We ran PBEsol on the (010) surface plane of SrW2O6 [No. 12] (8.8 Å film) and found that its electron affinity (EA) is 4.3 eV.
We ran HISS+SOC on the (010) surface of MgTe2 [Pnnm] (14.1 Å film) and found that its electron affinity (EA) is 3.7 eV.
When a 2D sheet of Cd2SnBr6 [No. 12] (2 layers) is calculated with rVV10, the electron affinity (EA) is 4.3 eV.
When the (11-20) surface of CdHg4Se2Te3 [R3m] (4.5 Å film) is calculated with TASK, the electron affinity (EA) is 3.4 eV.
When the (11-20) surface plane of CsHgInCl6 [No. 149] (10.1 Å film) is calculated with PBEsol, the electron affinity (EA) is 4.5 eV.
We ran HSE12 on the (111) surface plane of potassium polonide [No. 225] (14.3 Å film) and found that its electron affinity (EA) is 1.5 eV.
We ran HSE06 on the (100) surface plane of Sc2S2Se [No. 71] (14.9 Å film) and found that its electron affinity (EA) is 3.6 eV.
We ran GAM on the (100) surface plane of VNbO4 [No. 35] (6.6 Å film) and found that its electron affinity (EA) is 4.8 eV.
When the (010) surface plane of Ba2ZnNAs [No. 11] (6.2 Å film) is calculated with PBEsol, the electron affinity (EA) is 2.8 eV.
We ran HSEsol on the (010) surface plane of SnSi6C [No. 8] (5.5 Å film) and found that its electron affinity (EA) is 4.8 eV.
We ran LDA on the (11-20) surface of Al2AsSb [P3m1] (8.3 Å film) and found that its electron affinity (EA) is 4.0 eV.
When the (010) surface plane of GaAlS2Se [No. 8] (5.6 Å film) is calculated with HSE06 (remark: doubtful: the cells may differ in a second way, such as a distortion that only some of them made, so their differences needn't come from the stated change), the electron affinity (EA) is 3.7 eV.
When the (001) surface plane of gamma-manganese dioxide [No. 12] (15.0 Å film) is calculated with r²SCAN (remark: not the ground state), the electron affinity (EA) is 7.0 eV. Measurements on MnO2 (β, P42/mnm) find an electron affinity of 5.29 eV (pyrolytic, n-type, high vacuum after heat treatment).
We ran LDA on the (010) surface plane of Ge2Si2C [No. 8] (3.6 Å film) and found that its electron affinity (EA) is 4.4 eV.
We ran LDA on a neutral zirconium vacancy defect (next to 4 S and 2 Se) in a sheet of Zr3S2Se4 (27-atom cell) (remark: doubtful) and found that its electron affinity (EA) is 5.0 eV.
When the (010) surface plane of yttrium niobate [No. 13] (16.2 Å film) is calculated with LDA, the electron affinity (EA) is 4.1 eV.